Computed values

crystal  space group  case  theory  remark  result
NbSSe  P-6m2, no. 187  point defect As_Se, 1 in 8  PBE+D3(BJ)  doubtful  near-Fermi-level density of states (DOS, window half-width ≈ 0.4 eV) 0.735 states/eV per atom
Zr2InC MAX phase  P63/mmc  Al substituting for In, 25% Al  DFT-LDA  -  near-Fermi-level density of states (DOS, window half-width ≈ 0.4 eV) 0.357 states/eV per atom
Si2GeC  P-4m2, no. 115  -  DFT (PBE)  -  near-Fermi-level density of states (DOS, window half-width ≈ 0.4 eV) 0.176 states/eV per atom
Os  P63/mmc, no. 194  point defect Ag_Os, under +1.5% of biaxial strain in the (0001) plane, 4.17% Ag  r2SCAN meta-GGA  -  near-Fermi-level density of states (DOS, window half-width ≈ 0.4 eV) 0.641 states/eV per atom
MoNbSe4  P-6m2, no. 187  neutral point defect Mo_Nb, 24-atom cell  PBE+D3(BJ)  doubtful  near-Fermi-level density of states (DOS, window half-width ≈ 0.4 eV) 0.318 states/eV per atom
NaCu4O4  P-3m1  -  SCAN  doubtful  near-Fermi-level density of states (DOS, window half-width ≈ 0.4 eV) 0.634 states/eV per atom
TiHf2CN2  I4/mmm, no. 139  neutral point defect v_N, 30-atom cell  r2SCAN meta-GGA  -  near-Fermi-level density of states (DOS, window half-width ≈ 0.4 eV) 0.272 states/eV per atom
MoPt2-type Pt2W  -  point defect Ta_W, 1 in 9  optB88-vdW  -  near-Fermi-level density of states (DOS, window half-width ≈ 0.4 eV) 0.501 states/eV per atom
beta-Sn  I41/amd, no. 141  point defect Al_Sn, 3.12% Al  DFT (PBEsol)  -  near-Fermi-level density of states (DOS, window half-width ≈ 0.4 eV) 0.491 states/eV per atom
Si6CSn5  Cm, no. 8  -  DFT (PBE)  -  near-Fermi-level density of states (DOS, window half-width ≈ 0.4 eV) 0.386 states/eV per atom
TiAl3O6  R3  -  rVV10  doubtful  near-Fermi-level density of states (DOS, window half-width ≈ 0.4 eV) 0.322 states/eV per atom; spin polarization near the Fermi level 96.83 %
Al4TaTi  Amm2, no. 38  point defect Fe_Al (site 3 of 4), 1 in 24  DFT (PBE)  -  near-Fermi-level density of states (DOS, window half-width ≈ 0.4 eV) 0.441 states/eV per atom; spin polarization near the Fermi level -5.14 %; net spin magnetisation per cell 1.621 μB; max. atomic spin moment m_s 1.937 μB
Nb2Mo4IrPt  Pm  neutral Mo-on-Nb antisite (site 2 of 2), 32-atom cell  r²SCAN+D3(BJ)  -  near-Fermi-level density of states (DOS, window half-width ≈ 0.4 eV) 0.971 states/eV per atom
Sn3Si5  P1  neutral Si-on-Sn antisite (next to 2 Si and 2 Sn), 32-atom cell  r2SCAN meta-GGA  -  near-Fermi-level density of states (DOS, window half-width ≈ 0.4 eV) 0.100 states/eV per atom
Ru2SrBaO6  Imm2, no. 44  neutral point defect v_Ru, 30-atom cell  DFT (PBE)  doubtful  near-Fermi-level density of states (DOS, window half-width ≈ 0.4 eV) 0.496 states/eV per atom; spin polarization near the Fermi level 16.85 %; net spin magnetisation per cell 9.403 μB; max. atomic spin moment m_s 1.048 μB
CoVZr2H6  Amm2, no. 38  -  revPBE  -  near-Fermi-level density of states (DOS, window half-width ≈ 0.4 eV) 0.422 states/eV per atom; spin polarization near the Fermi level -11.56 %; max. atomic spin moment m_s 1.084 μB